When a neutral Ca vacancy in CaTcF6 [Fm-3m] (32-atom cell) is calculated with rev-vdW-DF2 (remark: doubtful: the average over energy may be far from the value at the Fermi level itself, and can even change the other way), the DOS within ~0.4 eV of EF is 1.046 states/eV per atom.
When a neutral tin monovacancy (V(Sn)) (site 2 of 4) in In3 Sn5 [Pmmm, no. 47] (32-atom supercell) is calculated with HSE12s, the DOS within ~0.4 eV of EF is 0.478 states/eV per atom.